- InGaAl2O6 (C2/c): DFT (r2SCAN) shear modulus μ 66 GPa, modulus of elasticity 168 GPa
- CsCl-type CoGa: DFT (r2SCAN) shear modulus μ 93 GPa, modulus of elasticity 239 GPa
- Ca4CoO6 (R-3c): r2SCAN+U shear modulus μ 70 GPa, modulus of elasticity 176 GPa
- NbCo2B (niobium cobalt boride) (P21/c, No. 14): DFT (PBEsol) shear modulus μ 126 GPa, modulus of elasticity 329 GPa
- KScSe2 (potassium scandium selenide) (R-3m, No. 166): DFT (r2SCAN) shear modulus μ 29 GPa, modulus of elasticity 71 GPa
- L12 MnNi3 (Pm-3m, No. 221): DFT (r2SCAN) shear modulus μ 100 GPa, modulus of elasticity 256 GPa
- Sc-Ru-Sn compound ScRu4Sn3 (Im-3m, No. 229): DFT (r2SCAN) shear modulus μ 98 GPa, modulus of elasticity 253 GPa
- AgMg2GaTe4 (silver magnesium gallium telluride) (I-42m, No. 121): r2SCAN+rVV10 shear modulus μ 14 GPa, modulus of elasticity 39 GPa